## Au2AlO2 (No. 164)
r²SCAN results
formation energy per atom: -1.49 eV/atom

## HfTi2C2Bi (P63/mmc)
r²SCAN results
theoretical electronic band gap: 0.00 eV